Calculated properties

Task: estimate the DFT (r2SCAN) result for HfO$_2$ in the tetragonal P42/nmc structure with Al replacing 6.25% of the cations and H replacing 3.12% of the anions (0 GPa, Hf$_{30}$Al$_2$O$_{62}$H$_2$ quasirandom supercell, single configuration) (remark: the same calculation in r2SCAN+rVV10 missed its lab check; the tetragonal cell has distorted in this method).
Answer: total energy relative to the ferroelectric orthorhombic phase (Pca21) 42.7 meV per formula unit

Task: estimate the HSE06 on r2SCAN+rVV10 geometries result for Hf$_{0.5}$Zr$_{0.5}$O$_2$ in the tetragonal P42/nmc phase with 3.12% magnesium and 6.25% tantalum substitution on the cation sublattice (0 GPa, Zr$_{15}$Hf$_{14}$Ta$_2$MgO$_{64}$ quasirandom supercell, single configuration) (remark: the same calculation in r2SCAN+rVV10 missed its lab check; the tetragonal cell is distorted, and is tetragonal only on average).
Answer: total energy relative to the ferroelectric orthorhombic phase (Pca21) 44.8 meV per formula unit

Task: estimate the DFT (r2SCAN) result for Ca:ZrO$_2$, monoclinic P21/c, with Ca on 3.12% of cation sites, compensating V_O on 1.56% and uncompensated V_O on 3.12% of O sites (0 GPa, Zr$_{31}$CaO$_{61}$ quasirandom supercell, single configuration) (remark: not checked against measurements; a structure wasn't relaxed in its final electronic state; sensitive to the k-mesh or electronic state).
Answer: total energy relative to the ferroelectric orthorhombic phase (Pca21) -41.1 meV per formula unit

Task: estimate the DFT (r2SCAN) result for non-polar orthorhombic (Pbcn) HfO2 with Cr on 12.5% of the cation sites and compensating vacancies on 3.12% of the O sites (stress-free, one quasi-random Hf28Cr4O62 cell) (remark: not checked against measurements).
Answer: total energy relative to the ferroelectric orthorhombic phase (Pca21) 2.0 meV per formula unit